Simulation summary

Compound  Space group  Case  Method  Remark  Density of states within about 0.2 eV of the Fermi level [states/eV per atom]  Spin polarisation near the Fermi level [%]
NiFe  I41/amd  (001) surface, 12.4 Å film  r2SCAN meta-GGA  doubtful  0.786  -48.56